DFT results

Within r²SCAN, PdNi$_{2}$PtLa$_{4}$ (Pmm2, no. 25) is found to have a transverse speed of sound in a polycrystal of 1.397 km/s and an elastic Debye temperature of 162.6 K.

Within r²SCAN, substitutional Cl on the Te site (site 1 of 3) in SnAg$_{2}$Te$_{3}$ (Fdd2, no. 43) (1 out of 12) is found to have a lattice constant a of 9.126 Å, a lattice constant b of 27.47 Å, a lattice constant c of 12.83 Å, a mean distance from the doped site to its 4 nearest neighbours of 3.144 Å and a change in volume per atom of -0.494 %.